Compound & Symmetry & Case & Functional & Remark & Result \\
\hline
B11 TiAu & P4/nmm, no. 129 & - & DFT-r2SCAN & - & density of states within about 0.4 eV of the Fermi energy 0.533 states/eV per atom \\
Hf2TiN2O3 & Amm2, no. 38 & - & DFT-HSE06 & - & lattice parameter a 10.46 angstrom; b-axis length 3.927 angstrom; lattice parameter c 10.22 angstrom \\
MgCd2SSe2 & Cmc21 & - & SCAN0 & - & theoretical widest band gap in the vicinity of the Fermi level 3.410 eV; theoretical highest occupied to lowest unoccupied eigenvalue gap 3.410 eV \\
Mg2ScCu & P4mm & - & MACE-MPA-0 (machine-learned potential) & - & C44 43.60 GPa; isotropic Poisson ratio (VRH) 0.242 \\
Y2AlIr3 & R-3m, no. 166 & - & DFT (LDA) & - & density of states within about 0.4 eV of the Fermi energy 0.580 states/eV per atom \\
IrCuAl2 & Cmme, no. 67 & Si on the Al site (12-fold site), 1-in-24 replacement & DFT-r2SCAN & - & lattice parameter a 5.078 angstrom; b-axis length 8.012 angstrom; lattice parameter c 5.216 angstrom; average of the 12 shortest interatomic distances from the doping site 2.665 angstrom; relative change in volume per atom -0.186 % \\
PtPdCu6 & P4/mmm, no. 123 & - & HSE03 & - & density of states within about 0.4 eV of the Fermi energy 0.258 states/eV per atom \\
LiTlCl4 & C2/m & sheet, 3 layers & r2SCAN+D4 & - & VBM depth below vacuum 8.40 eV \\
Mg5Zn3O8 & P2/m, no. 10 & neutral O-site vacancy (site 4 of 4), 32-atom cell, μi = μi(pure element) & MS0 & doubtful: it includes the strain energy of another functional's geometry & E_form 5.78 eV \\
Co4Al5Si & P-1, no. 2 & - & HSE12s & - & density of states within about 0.4 eV of the Fermi energy 0.373 states/eV per atom \\
Rb2PdH4 & P42/mnm, no. 136 & (100) surface, slab thickness = 8.7 Å & BEEF-vdW & - & electron affinity χ 1.95 eV \\
Sc2PdAg & Fm-3m, no. 225 & - & rev-vdW-DF2 & - & density of states within about 0.2 eV of the Fermi energy 0.806 states/eV per atom; average band velocity magnitude at EF 4.676 10⁵ m/s \\
Cd4S3Se & P3m1 & neutral Cd vacancy (site 2 of 4), 32-atom cell & DFT-r2SCAN & - & theoretical widest band gap in the vicinity of the Fermi level 1.464 eV; theoretical highest occupied to lowest unoccupied eigenvalue gap 0.000 eV \\
L12 VRh3 & - & Ti on the vanadium site, x_Ti = 25% & DFT-HSE06 & - & density of states within about 0.4 eV of the Fermi energy 0.422 states/eV per atom \\
K2CdSiTe4 & I-42m, no. 121 & (100) surface, slab thickness = 12.7 Å & DFT (LDA) & doubtful: it includes the strain energy of another functional's geometry & surface energy σ 0.27 J/m2 \\
Hf2TiSnS8 & C2/m, no. 12 & two-dimensional (2D) nanosheet, 2-layer-thick film & HISS & - & electron affinity χ 5.63 eV \\